Calculated properties

Task: estimate the optB88-vdW//rev-vdW-DF2 result for the reaction Pt(CH3)2(cod)(g) + 2 SiH2Cl2(g) → PtSi(s) + CH2CHCCH(g) + SiCl2(g) + 2 C2H2(g) + 3 H2(g) + 2 CH3(g) + 2 HCl(g) (cod: 1,5-cyclooctadiene) (remark: this method missed its lab check, putting depositions too far uphill).
Answer: reaction energy from total electronic energies 12.29 eV, Gibbs free energy of reaction at 200 °C and 1 bar partial pressure of each gas 5.31 eV, Gibbs free energy of reaction at 300 °C and 1 bar partial pressure of each gas 4.08 eV and Gibbs free energy of reaction at 400 °C and 1 bar partial pressure of each gas 2.84 eV

Task: estimate the RPBE//rev-vdW-DF2 result for the reaction Ru(CO)4(g) + 3 [AlH(CH3)2]2(g) → RuAl6(s) + 4 CO(g) + 3 H2(g) + 12 CH3(g) (remark: this method missed its lab check, putting depositions too far uphill).
Answer: reaction energy from total electronic energies 21.45 eV, Gibbs free energy of reaction at 200 °C and 1 bar partial pressure of each gas 10.49 eV, Gibbs free energy of reaction at 300 °C and 1 bar partial pressure of each gas 8.50 eV and Gibbs free energy of reaction at 400 °C and 1 bar partial pressure of each gas 6.54 eV

Q: What does r2SCAN+rVV10//rev-vdW-DF2 give for the reaction 1/2 [RhCl(CO)2]2(g) + 1/2 H2(g) → Rh(s) + 2 CO(g) + HCl(g) (remark: this method missed its lab check, putting depositions too far uphill)?
A: The reaction energy from total electronic energies is 1.75 eV, the Gibbs free energy of reaction at 200 °C and 1 bar partial pressure of each gas is 0.28 eV, the Gibbs free energy of reaction at 300 °C and 1 bar partial pressure of each gas is 0.00 eV and the Gibbs free energy of reaction at 400 °C and 1 bar partial pressure of each gas is -0.28 eV.

Task: estimate the rev-vdW-DF2 result for the net deposition reaction TaBr5 (g) + 9⁄2 SiH3CH3 (g) -> TaSi2 (s) + 5⁄2 SiBr2 (g) + 27⁄4 H2 (g) + 9⁄2 CH3 (g) (remark: this method missed its lab check, putting depositions too far uphill).
Answer: reaction energy from total electronic energies 11.55 eV, Gibbs free energy of reaction at 200 °C and 1 bar partial pressure of each gas 5.57 eV, Gibbs free energy of reaction at 300 °C and 1 bar partial pressure of each gas 4.50 eV and Gibbs free energy of reaction at 400 °C and 1 bar partial pressure of each gas 3.41 eV

Q: What does RPBE//rev-vdW-DF2 give for the reaction Ir(acac)3(g) + 9/2 N2H4(g) → Ir(s) + 9 HCN(g) + 6 CO(g) + 15 H2(g) (acac: acetylacetonate) (remark: this method missed its lab check, putting depositions too far uphill)?
A: The reaction energy from total electronic energies is 15.84 eV, the Gibbs free energy of reaction at 200 °C and 1 bar partial pressure of each gas is -5.12 eV, the Gibbs free energy of reaction at 300 °C and 1 bar partial pressure of each gas is -8.59 eV and the Gibbs free energy of reaction at 400 °C and 1 bar partial pressure of each gas is -12.09 eV.

Task: estimate the RPBE//rev-vdW-DF2 result for the reaction 3/2 Mo(s) + MoCl5(g) → 5/2 MoCl2(s) (remark: this method missed its lab check, putting depositions too far uphill).
Answer: reaction energy from total electronic energies -1.74 eV, Gibbs free energy of reaction at 200 °C and 1 bar partial pressure of each gas -0.52 eV, Gibbs free energy of reaction at 300 °C and 1 bar partial pressure of each gas -0.28 eV and Gibbs free energy of reaction at 400 °C and 1 bar partial pressure of each gas -0.04 eV

Task: estimate the RPBE//rev-vdW-DF2 result for the reaction 1/2 [RuF5]2(g) + 5/6 B2H6(g) → Ru(s) + 5/3 BF3(g) + 5/2 H2(g) (remark: this method missed its lab check, putting depositions too far uphill).
Answer: reaction energy from total electronic energies -8.25 eV, Gibbs free energy of reaction at 200 °C and 1 bar partial pressure of each gas -10.20 eV, Gibbs free energy of reaction at 300 °C and 1 bar partial pressure of each gas -10.55 eV and Gibbs free energy of reaction at 400 °C and 1 bar partial pressure of each gas -10.90 eV

Q: What does optB88-vdW//rev-vdW-DF2 give for the reaction MoH2Cp2(g) + 20 N2O(g) → Mo(s) + 10 CO2(g) + 6 H2(g) + 20 N2(g) (remark: this method missed its lab check, putting depositions too far uphill)?
A: The reaction energy from total electronic energies is -48.01 eV, the Gibbs free energy of reaction at 200 °C and 1 bar partial pressure of each gas is -59.83 eV, the Gibbs free energy of reaction at 300 °C and 1 bar partial pressure of each gas is -61.94 eV and the Gibbs free energy of reaction at 400 °C and 1 bar partial pressure of each gas is -64.09 eV.

Q: What does rev-vdW-DF2 give for the reaction MoH2Cp2(g) + 2 SiHCl3(g) + 2 H2(g) → MoSi2(s) + 2 CpH(g) + 6 HCl(g) (remark: this method missed its lab check, putting depositions too far uphill)?
A: The reaction energy from total electronic energies is 3.23 eV, the Gibbs free energy of reaction at 200 °C and 1 bar partial pressure of each gas is 1.15 eV, the Gibbs free energy of reaction at 300 °C and 1 bar partial pressure of each gas is 0.71 eV and the Gibbs free energy of reaction at 400 °C and 1 bar partial pressure of each gas is 0.28 eV.

Task: estimate the optB88-vdW//rev-vdW-DF2 result for the reaction ScCp2Cl(g) + 2 [AlCl3]2(g) + 7 H2(g) → Al3Sc(s) + AlCl(g) + 2 CpH(g) + 12 HCl(g) (remark: this method missed its lab check, putting depositions too far uphill).
Answer: reaction energy from total electronic energies 18.46 eV, Gibbs free energy of reaction at 200 °C and 1 bar partial pressure of each gas 14.72 eV, Gibbs free energy of reaction at 300 °C and 1 bar partial pressure of each gas 13.94 eV and Gibbs free energy of reaction at 400 °C and 1 bar partial pressure of each gas 13.18 eV

Task: estimate the r2SCAN+rVV10//rev-vdW-DF2 result for the reaction 14 Mo(s) + Mo(CO)6(g) → 6 Mo2C(s) + 3 MoO2(s) (remark: this method missed its lab check, putting depositions too far uphill).
Answer: reaction energy from total electronic energies -13.41 eV, Gibbs free energy of reaction at 200 °C and 1 bar partial pressure of each gas -11.72 eV, Gibbs free energy of reaction at 300 °C and 1 bar partial pressure of each gas -11.31 eV and Gibbs free energy of reaction at 400 °C and 1 bar partial pressure of each gas -10.93 eV

Task: estimate the optB88-vdW//rev-vdW-DF2 result for the reaction Co(acac)3(g) + SiH4(g) → CoSi(s) + 9/4 CH3CHCHC(CH3)O(g) + 15/4 CO(g) + 7/2 H2(g) (acac: acetylacetonate) (remark: this method missed its lab check, putting depositions too far uphill).
Answer: reaction energy from total electronic energies 5.35 eV, Gibbs free energy of reaction at 200 °C and 1 bar partial pressure of each gas -0.96 eV, Gibbs free energy of reaction at 300 °C and 1 bar partial pressure of each gas -2.12 eV and Gibbs free energy of reaction at 400 °C and 1 bar partial pressure of each gas -3.27 eV

Task: estimate the r2SCAN+rVV10//rev-vdW-DF2 result for the reaction Ti(N(CH3)2)4(g) + 1/2 [AlCl3]2(g) + 3/2 H2(g) → TiAl(s) + 2 HN(CH3)2(g) + 2 CH3NCH2(g) + 3 HCl(g) (remark: this method missed its lab check, putting depositions too far uphill).
Answer: reaction energy from total electronic energies 7.45 eV, Gibbs free energy of reaction at 200 °C and 1 bar partial pressure of each gas 4.46 eV, Gibbs free energy of reaction at 300 °C and 1 bar partial pressure of each gas 3.87 eV and Gibbs free energy of reaction at 400 °C and 1 bar partial pressure of each gas 3.28 eV

Q: What does rev-vdW-DF2 give for the reaction TiCl4(g) + 7/2 [AlI3]2(g) + 13/2 H2(g) → Al3Ti(s) + 4 AlClI2(g) + 13 HI(g) (remark: this method missed its lab check, putting depositions too far uphill)?
A: The reaction energy from total electronic energies is 14.52 eV, the Gibbs free energy of reaction at 200 °C and 1 bar partial pressure of each gas is 9.42 eV, the Gibbs free energy of reaction at 300 °C and 1 bar partial pressure of each gas is 8.48 eV and the Gibbs free energy of reaction at 400 °C and 1 bar partial pressure of each gas is 7.56 eV.

Q: What does rev-vdW-DF2 give for the reaction Ru(acac)2(CO)2(g) + SiCl4(g) + 9 H2(g) → RuSi(s) + 5 C2H4(g) + 2 CO(g) + 4 HCl(g) + 4 H2O(g) (acac: acetylacetonate) (remark: this method missed its lab check, putting depositions too far uphill)?
A: The reaction energy from total electronic energies is 4.63 eV, the Gibbs free energy of reaction at 200 °C and 1 bar partial pressure of each gas is 1.38 eV, the Gibbs free energy of reaction at 300 °C and 1 bar partial pressure of each gas is 0.56 eV and the Gibbs free energy of reaction at 400 °C and 1 bar partial pressure of each gas is -0.23 eV.

Q: What does r2SCAN+rVV10//rev-vdW-DF2 give for the reaction PtSi(s) + Pt(CH3)3Cp(g) → Pt2Si(s) + 9/2 C(s) + 7/2 CH4(g) (remark: this method missed its lab check, putting depositions too far uphill)?
A: The reaction energy from total electronic energies is -5.93 eV, the Gibbs free energy of reaction at 200 °C and 1 bar partial pressure of each gas is -7.22 eV, the Gibbs free energy of reaction at 300 °C and 1 bar partial pressure of each gas is -7.47 eV and the Gibbs free energy of reaction at 400 °C and 1 bar partial pressure of each gas is -7.70 eV.